DFT results

DFT-r2SCAN predicts that the (001) surface of AgMg2InS4 (space group I-42m) (ending in half a plane of AgIn over 2 S, from the bulk band edges) has an ionization energy of 7.04 eV.
r²SCAN with HSE06 band edges predicts that Cl on O's site in Mg6SnO8 (space group Fm-3m) (site 24e at 0.24 0 0, in the growth that favours it most) (remark: further charges may be stable; The perfect crystal gains by a distortion that a defect or a carrier set off in another calculation, so it is probably unstable at 0 K, and these numbers are for the undistorted form) has a formation energy with Fermi level at valence band top (charge +1) of -1.22 eV and a formation energy with Fermi level at valence band top (charge -1) of 8.91 eV.